First-principles data

Ba2YCu3O8 (P4/mmm); PBE; electronic DOS in a window of about ±0.4 eV centered on the Fermi energy: 0.506 states/eV per atom
ordered Ge0.875Si0.125 (R3), substitutional indium impurity at the silicon site (In_Si), 1-in-4 replacement; AM05 (remark: doubtful: the average over energy may be far from the value at the Fermi level itself, and can even change the other way); electronic DOS in a window of about ±0.4 eV centered on the Fermi energy: 0.191 states/eV per atom
Ti3Rh5 (Pbam); LDA (remark: doubtful: the average over energy may be far from the value at the Fermi level itself, and can even change the other way); electronic DOS in a window of about ±0.4 eV centered on the Fermi energy: 0.543 states/eV per atom
Nb6C2N (P312); LDA; electronic DOS in a window of about ±0.4 eV centered on the Fermi energy: 0.407 states/eV per atom
AuSb2GaTe5 (P3m1), neutral vacancy on the tellurium sublattice (V_Te) (site 4 of 5), 36-site supercell; rVV10; electronic DOS in a window of about ±0.4 eV centered on the Fermi energy: 0.480 states/eV per atom
ordered Ta0.5Nb0.5N (Pmm2), neutral niobium-on-tantalum antisite defect (Nb_Ta), 32-site supercell; PBE; electronic DOS in a window of about ±0.4 eV centered on the Fermi energy: 0.093 states/eV per atom
HfTeS2, substitutional chlorine impurity at the tellurium site (Cl_Te) in a sheet, doped with 12.5% chlorine; RPBE; electronic DOS in a window of about ±0.4 eV centered on the Fermi energy: 0.140 states/eV per atom
AgGa2 (P4/mmm); LDA; electronic DOS in a window of about ±0.4 eV centered on the Fermi energy: 0.338 states/eV per atom
HfTaPtSe6, two-dimensional crystal; LDA (remark: doubtful); electronic DOS in a window of about ±0.4 eV centered on the Fermi energy: 0.378 states/eV per atom
Ti4IrNi3Si4 (Pm), neutral iridium-on-nickel antisite defect (Ir_Ni) (site 3 of 3), 24-site supercell; LDA; electronic DOS in a window of about ±0.4 eV centered on the Fermi energy: 0.636 states/eV per atom
VW2Ge3Si3 (Cm); rVV10; electronic DOS in a window of about ±0.4 eV centered on the Fermi energy: 0.294 states/eV per atom
hexagonal tantalum diboride, neutral hydrogen interstitial defect (H_i), +0.75% biaxial strain in the (0001) plane, 24-atom supercell; WC; electronic DOS in a window of about ±0.4 eV centered on the Fermi energy: 0.320 states/eV per atom
Mn6Ni16Ge7 (Fm-3m), Pb substituting for Ge (site 1 of 2), 1 in 7; vdW-DF2; electronic DOS in a window of about ±0.4 eV centered on the Fermi energy: 0.654 states/eV per atom; net μ_spin per cell: 23.72 μ_B; largest atomic spin magnetic moment: 3.735 μ_B
NbW2MoS8 (P-6m2), substitutional antimony impurity at the sulfur site (Sb_S) (site 4 of 4), doped with 12.5% antimony; GFN1-xTB (tight binding) (remark: doubtful: it relaxed to a cell whose proportions differ from the given one's by over 8%); electronic DOS in a window of about ±0.4 eV centered on the Fermi energy: 0.332 states/eV per atom
ordered W0.5Mo0.5Te2 (P21/m), neutral vacancy on the tungsten sublattice (V_W), 24-site supercell; PBE+D3(BJ); electronic DOS in a window of about ±0.4 eV centered on the Fermi energy: 0.486 states/eV per atom
ordered In0.5Ga0.5 (Pm-3m), substitutional aluminum impurity at the gallium site (Al_Ga), 1-in-16 replacement; LDA (remark: doubtful); electronic DOS in a window of about ±0.4 eV centered on the Fermi energy: 0.475 states/eV per atom
LaFe4P12 (Im-3); PBEsol (remark: doubtful); electronic DOS in a window of about ±0.4 eV centered on the Fermi energy: 0.298 states/eV per atom
Co2NiSi6 (P-3m1), substitutional arsenic impurity at the silicon site (As_Si) (next to 1 Co and 3 Ni), doped with 16.7% arsenic; WC; electronic DOS in a window of about ±0.4 eV centered on the Fermi energy: 0.288 states/eV per atom
SnZrTeSSe2, two-dimensional crystal; PBE; electronic DOS in a window of about ±0.4 eV centered on the Fermi energy: 0.186 states/eV per atom
CoCuAl (F-43m); PBEsol (remark: doubtful); electronic DOS in a window of about ±0.4 eV centered on the Fermi energy: 1.041 states/eV per atom; spin polarisation near the Fermi level: -47.04 %; largest atomic spin magnetic moment: 0.759 μ_B
TiPdSi2 (Pmc21), neutral Ti vacancy, 32-atom cell; PBE; electronic DOS in a window of about ±0.4 eV centered on the Fermi energy: 0.467 states/eV per atom
Y3Pd4 (R-3), neutral palladium-on-yttrium antisite defect (Pd_Y), 28-site supercell; PBEsol; electronic DOS in a window of about ±0.4 eV centered on the Fermi energy: 0.475 states/eV per atom
HfNbCN (R3m); SCAN; electronic DOS in a window of about ±0.4 eV centered on the Fermi energy: 0.302 states/eV per atom
NbWS2Se2 (P-6m2); GFN1-xTB (tight binding); electronic DOS in a window of about ±0.4 eV centered on the Fermi energy: 0.583 states/eV per atom